Simulation summary

Formula	Space group	Theory	Mixing energy relative to Hg4S3Te and Hg4Se3Te in the Amm2 structure [meV/atom]
Hg4Se2STe	Amm2	r²SCAN+D3(BJ)-ATM	4.517
Hg4SeS2Te	Pm	HSE12s	4.679